Simulation summary

Formula  Symmetry  Method  Lattice constant a [Å]  Lattice constant c [Å]  Density [g/cm³]  Mean distance to the nearest neighbour [Å]  Mean distance from Y to its 4 nearest neighbours [Å]  experimental value
YOBr  P4/nmm  DFT-PBEsol  3.804  8.426  5.033  2.522  2.210  a = 3.845, c = 8.255 Å (tetragonal, PbFCl type, single crystal)